crystal; symmetry; system; functional; result
CrSi2-type TaGe2; -; wavelength: 633, thickness: 10; r²SCAN; "CIE b* 1; CIELAB chroma 2; planar-surface α_s 45 %; daylight transmittance at a film thickness of 10 nm 12 %; width of the photon-energy range with indefinite permittivity 0.00 eV; difference in reflectivity between polarization directions at a wavelength of 633 nm 4 points"
MnGaN2; Pna2_1, #33; -; HSE06; calculated E_gap 1.0 eV
NaAlTe2; I4/mcm; -; HSE06; calculated minimum direct band gap 2.03 eV
chalcopyrite CuInTe2; -; carriers: electrons, per-atom: 0.05; r²SCAN; "T_c at 0.05 e/atom electron doping (r2SCAN) 2.4 K; r2SCAN-based critical temperature for superconductivity in anisotropic theory under n-type doping of 0.05 electrons per atom 2.7 K; λ (r2SCAN, electron doping of 0.05 e/atom) 0.67; Allen-Dynes logarithmic average frequency ω_ln for n-type doping of 0.05 carriers per atom, calculated with r2SCAN 7.2 meV"